{"compound": "Ru(CH2CHCH2)2* dissociation into Ru(CH2CHCH2)* and CH2CHCH2* on Ru(0001)", "method": "RPBE//rev-vdW-DF2", "remark": "this method puts whole depositions too far uphill", "energy of reaction with all species adsorbed separately [eV]": -0.56}